DFT results

decomposition of surface-bound Ru(cyclo-C(CH2CH2)CHCHCHCH) to adsorbed Ru and adsorbed cyclo-C(CH2CH2)CHCHCHCH on ruthenium (10-11)
functional: rev-vdW-DF2
remark: DFT didn't follow the whole path
Ru-C distance in the transition state (breaking bond): 3.04 Å
magnitude of the transition state's imaginary frequency (rigid slab): 90 cm-1
net Bader charge on the adsorbate in the transition state: -0.79 e
zero-point correction to the forward barrier: -0.11 eV